Calculated properties

- rock salt Al0.75Sc0.25N with P on 2.08% of the anion sites, stress-free, one quasi-random Al36Sc12PN47 cell: r2SCAN+rVV10 V/N_cation 18.45 Å³
- polar orthorhombic (Pca21) HfO2 with Sr on 6.25% of the cation sites and compensating vacancies on 3.12% of the O sites, clamped to the polar phase's (111) plane at 0% biaxial strain, in its own lowest orientation, one quasi-random Hf30Sr2O62 cell: r2SCAN+rVV10 V/N_cation 33.63 Å³, average biaxial film stress σf (compressive negative) 0.0 GPa
- wurtzite AlN with Zn on 8.33% of the cation sites and Sn on 8.33% of the cation sites, stress-free, one quasi-random Al40Zn4Sn4N48 cell, uniform polarization reversal through the layered hexagonal structure: r2SCAN+rVV10 V/N_cation at the transition state 20.52 Å³, saddle-point c/a ratio 1.290, theoretical Eg (at the transition state) 2.53 eV
- Pca2_1 ZrO2 with 12.5 cat.% Al clustered on adjacent cation sites and compensating V_O on 3.12% of O sites, stress-free, Zr28Al4O62 cell, uniform polarization reversal with oxygen crossing the cation planes, through Pbcm: r2SCAN+rVV10 V/N_cation at the transition state 32.21 Å³, theoretical Eg (at the transition state) 3.90 eV
- polar orthorhombic Hf0.5Zr0.5O2 (space group 29) with cation-site Zn at 3.12% and compensating O vacancies on 1.56% of the O sublattice, (001) film at 0% biaxial strain, one quasi-random Zr16Hf15ZnO63 cell, uniform polarization reversal with oxygen crossing the cation planes, through Pbcm: r2SCAN+rVV10 V/N_cation at the transition state 32.81 Å³, theoretical Eg (at the transition state) 3.75 eV
- ZnO in the flat-layer P6_3/mmc-type hexagonal structure (planarity imposed), 25% of cation sites occupied by Cd, clamped to the wurtzite phase's (0001) plane at -3% biaxial strain, one quasi-random Zn36Cd12O48 cell: r2SCAN+rVV10 V/N_cation 25.35 Å³, ratio of the c to the a lattice parameter 1.754, average biaxial film stress σf (compressive negative) -10.0 GPa
- polar orthorhombic HfO2 (space group 29) with cation-site Lu at 6.25% and compensating O vacancies on 1.56% of the O sublattice, (111) film at -2% biaxial strain, one quasi-random Hf30Lu2O63 cell: r2SCAN+rVV10 V/N_cation 32.63 Å³, ⟨δ_polar⟩ of the anions from fluorite sites 0.283 Å, average biaxial film stress σf (compressive negative) -8.4 GPa
- polar orthorhombic Hf0.5Zr0.5O2 (space group 29) with cation-site Sc at 12.5% and compensating O vacancies on 3.12% of the O sublattice, (111) film at -2% biaxial strain, one quasi-random Hf14Zr14Sc4O62 cell, lowest unconstrained path found for polarization reversal in 32 formula units: r2SCAN+rVV10 (remark: the polar phase is strongly distorted) V/N_cation at the transition state 32.95 Å³, theoretical Eg (at the transition state) 4.23 eV
- AlN in the flat-layer P6_3/mmc-type hexagonal structure (planarity imposed), with Zn on 16.7% and Si on 16.7% of cation sites, clamped to the wurtzite phase's (0001) plane at +2% biaxial strain, one quasi-random Al32Zn8Si8N48 cell: r2SCAN+rVV10 V/N_cation 19.10 Å³, ratio of the c to the a lattice parameter 1.398, average biaxial film stress σf (compressive negative) -17.1 GPa
- rock salt Zn0.67Mg0.33O with uncompensated vacancies on 4.17% of the O sites, stress-free, one quasi-random Zn32Mg16O46 cell: r2SCAN+rVV10 V/N_cation 18.89 Å³
- cation-deficient wurtzite Zn0.67Mg0.33O with 4.17% of cation sites vacant to compensate La on 8.33% of cation sites, stress-free, one quasi-random Zn26Mg16La4O48 cell, uniform polarization reversal through the layered hexagonal structure: r2SCAN+rVV10 (remark: includes an atom's hop to another site) V/N_cation at the transition state 23.70 Å³, saddle-point c/a ratio 1.312, theoretical Eg (at the transition state) 2.00 eV
- Ce-alloyed polar Pca2₁ Hf0.5Zr0.5O2 with Ce on 12.5% of cation sites, clamped to the polar phase's (001) plane at -2% biaxial strain, in its own lowest orientation, one quasi-random Hf14Zr14Ce4O64 cell: r2SCAN+rVV10 V/N_cation 34.36 Å³, average biaxial film stress σf (compressive negative) -1.5 GPa